[DFT (PBEsol)] trigonal LiAgCu in P3m1, trigonal (remark: without LO-TO splitting): top zone-centre optical mode = 376 1/cm
[HSE06 hybrid DFT] C49 zirconium disilicide, pressurized to 12 GPa (remark: without LO-TO splitting): top zone-centre optical mode = 492 1/cm
[PET-OMat-S (machine-learned potential)] Mg2Sc2Au3Zn in P-4m2 (remark: without LO-TO splitting): top zone-centre optical mode = 250 1/cm
[r2SCAN meta-GGA] orthorhombic Hf2AlN in Immm, orthorhombic (remark: without LO-TO splitting): top zone-centre optical mode = 688 1/cm
[DFT (PBEsol)] rhombohedral Ba2La4SO7 in R3m, rhombohedral (remark: without LO-TO splitting): top zone-centre optical mode = 457 1/cm
[SevenNet-l3i5 (machine-learned potential)] hexagonal Au2Cu3In in P-6m2, hexagonal (remark: without LO-TO splitting): top zone-centre optical mode = 240 1/cm
[DFT-LDA] tetragonal Mg3Au2In in P4/mmm, tetragonal (remark: without LO-TO splitting): top zone-centre optical mode = 279 1/cm
[r2SCAN meta-GGA] tetragonal Cs2YbCl4 in I4/mmm, tetragonal (remark: without LO-TO splitting): top zone-centre optical mode = 247 1/cm